[r2SCAN+rVV10] germanium(II) iodide (GeI2) (R-3m, No. 166), Te substitutional on I (site 2 of 3), 16.7% Te-doped (remark: doubtful): net magnetic moment of the simulation cell (spin only) = 0.469 Bohr magnetons, maximum atom-resolved spin moment = 0.119 Bohr magnetons
[BLYP] NaHCN2 (Pbcm, No. 57), neutral antisite N on the C sublattice, supercell of 40 atoms: net magnetic moment of the simulation cell (spin only) = 1 Bohr magnetons, maximum atom-resolved spin moment = 0.361 Bohr magnetons